Simulation summary

compound	system	method	remark	C_Q (e²qQ/h) of ¹⁷O [MHz]
low-density amorphous InGaZnO₄ (5.53 g/cm³)	O atom (bonded to 1 In and 3 Zn at 1.98 to 2.05 Å), sample 8, generated by quenching, no defect introduced	HSE06 on r2SCAN geometries	such values missed their lab check; a learned potential made the glass; the sign means little, as η is near 1	-3.20